First-principles data

formula; symmetry; method; volume per atom [A^3/atom]
Rb2Pd3PtO6; R-3m, No. 166; r²SCAN; 17.8